Simulation summary

Fe6Co2MnNi in P4mm | MACE-MPA-0 (machine-learned potential) | bulk modulus B 166 GPa
Ru8W in #139 | MACE-MPA-0 (machine-learned potential) | bulk modulus B 330 GPa
ZrNb3Mo3Al in R3 | MACE-MPA-0 (machine-learned potential) | bulk modulus B 167 GPa
O3SbSc in #160 | MACE-MPA-0 (machine-learned potential) | bulk modulus B 84 GPa
1T-SnSe2 in P-3m1 | rVV10 | bulk modulus B 35 GPa
CaIrInSn in Cmc21, at 2 GPa | PBEsol | bulk modulus B 94 GPa
Co5O8 in #216 | PET-OMat-S (machine-learned potential) | bulk modulus B 140 GPa
SnNBr in R-3m | LDA (remark: doubtful: the cell is unstable against strain in DFT) | bulk modulus B 58 GPa